Crystal, System, Theory, Remark, Fermi contact term of the ⁶⁹Ga nucleus [MHz], ⁶⁹Ga principal hyperfine coupling (smallest in magnitude) [MHz], ⁶⁹Ga hyperfine coupling Ayy (intermediate-magnitude principal value) [MHz], Principal ⁶⁹Ga hyperfine coupling constant of largest magnitude [MHz]
amorphous Ga-Zn oxide (Ga:Zn = 1:1), "Ga atom (neighbours O at 1.82, 1.83, 1.84 and 1.88 Å; nearest metal Zn at 2.99 Å; 4.72 Å from the defect) at an O vacancy (charge +1; the missing O was bonded to 3 Ga; nearest metals Ga at 1.8 Å, Ga at 2.0 Å, Ga at 2.1 Å, Zn at 3.3 Å and Zn at 3.6 Å)", r2SCAN, not checked against measurements; a learned potential made the glass; this method's Ga and In couplings were 30 to 70% too small in two measured radicals; the isotropic part lacks core polarization; this form is never the stable one in HSE06, 69.3, 66.7, 66.9, 74.3
low-density a-InGaZnO₄ model with ρ = 4.75 g·cm⁻³, "Ga atom (neighbours O at 1.82, 1.83 and 1.91 Å; nearest metal Zn at 2.96 Å; 1.91 Å from the defect) with the most spin in its sphere at an O vacancy (charge +1; the missing O was bonded to 1 In, 2 Ga and 1 Zn; nearest metals Ga at 1.9 Å, Ga at 2.1 Å, In at 2.3 Å, Zn at 2.5 Å and Ga at 2.9 Å)", HSE06 on r2SCAN geometries, not checked against measurements; a learned potential made the glass; this method's Ga and In couplings were 30 to 70% too small in two measured radicals; the isotropic part lacks core polarization; this form is never the stable one in HSE06, 2414, 2348, 2348, 2547
a-InGaZnO (In:Ga:Zn = 1:4:1), "Ga atom (neighbours O at 1.83, 1.88, 1.89 and 1.90 Å; nearest metal Zn at 2.94 Å; 2.71 Å from the defect) at interstitial H (charge 0; as H on metal; nearest metals Zn at 1.7 Å, Ga at 2.1 Å, Ga at 2.6 Å, Ga at 2.7 Å and Ga at 3.1 Å)", r2SCAN, a learned potential made the glass; this method's Ga and In couplings were 30 to 70% too small in two measured radicals; the isotropic part lacks core polarization; this form is never the stable one in HSE06, -23.3, -22.7, -23.0, -24.0
a-InGaZnO (In:Ga:Zn = 1:3:6), "Ga atom (neighbours O at 1.82, 1.83, 1.84 and 1.86 Å; nearest metal Zn at 2.91 Å; 2.6 Å from the defect) at interstitial H (charge 0; as H on metal; nearest metals Zn at 1.7 Å, In at 2.3 Å, Zn at 2.5 Å, Ga at 2.6 Å and Ga at 3.2 Å)", r2SCAN, a learned potential made the glass; the structure isn't a minimum in HSE06; this method's Ga and In couplings were 30 to 70% too small in two measured radicals; the isotropic part lacks core polarization; this form is never the stable one in HSE06, -22.2, -21.7, -22.3, -22.8
a-Ga₂O₃, "Ga atom (neighbours O at 1.81, 1.84, 1.85 and 1.87 Å; nearest metal Ga at 2.76 Å; 4.87 Å from the defect) at an O vacancy (charge +1; the missing O was bonded to 2 Ga; nearest metals Ga at 1.9 Å, Ga at 2.9 Å, Ga at 3.1 Å, Ga at 3.4 Å and Ga at 3.5 Å)", HSE06 on r2SCAN geometries, not checked against measurements; a learned potential made the glass; this method's Ga and In couplings were 30 to 70% too small in two measured radicals; the isotropic part lacks core polarization; this form is never the stable one in HSE06, 21.3, 19.8, 20.5, 23.6
a-InGaZnO (In:Ga:Zn = 1:1:2), "Ga atom (neighbours O at 1.83, 1.84 and 1.97 Å; H at 1.61 Å; nearest metal Zn at 2.93 Å; 1.61 Å from the defect) at an O vacancy holding one H (charge 0; as H on metal; the missing O was bonded to 1 In, 1 Ga and 2 Zn; nearest metals Ga at 1.8 Å, Zn at 2.3 Å, In at 2.5 Å, Zn at 2.5 Å and Ga at 3.4 Å)", HSE06 on r2SCAN geometries, not checked against measurements; a learned potential made the glass; this method's Ga and In couplings were 30 to 70% too small in two measured radicals; the isotropic part lacks core polarization; this form is never the stable one in HSE06, 352, 335, 336, 385
amorphous gallium-zinc oxide (5:1 Ga:Zn), "Ga atom (neighbours O at 1.84, 1.85, 1.88 and 1.94 Å; nearest metal Ga at 2.69 Å; 4.61 Å from the defect) at an O vacancy (charge +1; the missing O was bonded to 3 Ga; nearest metals Ga at 2.0 Å, Ga at 2.4 Å, Ga at 2.5 Å, Ga at 3.1 Å and Zn at 3.5 Å)", r2SCAN, not checked against measurements; a learned potential made the glass; this method's Ga and In couplings were 30 to 70% too small in two measured radicals; the isotropic part lacks core polarization; this form is never the stable one in HSE06, 85.6, 83.2, 83.9, 89.8
amorphous gallium-zinc oxide (2:1 Ga:Zn), "Ga atom (neighbours O at 1.83, 1.84, 1.86 and 1.88 Å; nearest metal Zn at 3.03 Å; 4.47 Å from the defect) at an O vacancy (charge +1; the missing O was bonded to 2 Ga and 1 Zn; nearest metals Ga at 1.6 Å, Zn at 2.0 Å, Ga at 2.5 Å, Zn at 2.9 Å and Ga at 3.1 Å)", LAK on r2SCAN geometries, not checked against measurements; a learned potential made the glass; the isotropic part lacks core polarization; this form is never the stable one in HSE06, 86.0, 83.0, 83.0, 93.0
a-InGaZnO (In:Ga:Zn = 1:3:2), "Ga atom (neighbours O at 1.78, 1.81 and 1.83 Å; nearest metal In at 2.95 Å; 3.72 Å from the defect) at an O vacancy holding one H (charge 0; as H on metal; the missing O was bonded to 1 In, 1 Ga and 1 Zn; nearest metals Zn at 1.9 Å, In at 2.2 Å, Ga at 2.9 Å, Zn at 3.3 Å and Zn at 3.7 Å)", r2SCAN, not checked against measurements; a learned potential made the glass; this method's Ga and In couplings were 30 to 70% too small in two measured radicals; the isotropic part lacks core polarization; this form is never the stable one in HSE06, 527, 477, 480, 624
a-InGaZnO (In:Ga:Zn = 2:3:1), "Ga atom (neighbours O at 1.83, 1.85 and 1.93 Å; nearest metal Ga at 2.89 Å; 1.81 Å from the defect) with the most spin in its sphere at an O vacancy holding one H (charge 0; as H on metal; the missing O was bonded to 1 In and 2 Ga; nearest metals Ga at 1.8 Å, Ga at 1.9 Å, In at 2.2 Å, Ga at 3.5 Å and Ga at 3.8 Å)", LAK on r2SCAN geometries, not checked against measurements; a learned potential made the glass; the isotropic part lacks core polarization; this form is never the stable one in HSE06, 1499, 1434, 1436, 1625
amorphous indium-gallium oxide (1:5 In:Ga), "Ga atom (neighbours O at 1.84, 1.89, 1.91 and 1.93 Å; nearest metal Ga at 3.13 Å; 4.45 Å from the defect) at an O vacancy (charge +1; the missing O was bonded to 2 In and 2 Ga; nearest metals Ga at 2.1 Å, In at 2.2 Å, In at 2.2 Å, Ga at 2.6 Å and Ga at 3.1 Å)", LAK on r2SCAN geometries, not checked against measurements; a learned potential made the glass; the isotropic part lacks core polarization; this form is never the stable one in HSE06, 119, 115, 115, 127
a-InGaZnO (In:Ga:Zn = 10:1:1), "Ga atom (neighbours O at 1.80, 1.83 and 1.84 Å; nearest metal Ga at 3.06 Å; 1.93 Å from the defect) with the most spin in its sphere at an O vacancy (charge +1; the missing O was bonded to 2 Ga and 1 Zn; nearest metals Ga at 1.8 Å, Ga at 1.9 Å, Zn at 2.1 Å, Ga at 3.2 Å and In at 3.5 Å)", r2SCAN, not checked against measurements; a learned potential made the glass; it may ionize in a larger cell; this method's Ga and In couplings were 30 to 70% too small in two measured radicals; the isotropic part lacks core polarization; this form is never the stable one in HSE06, 692, 651, 654, 772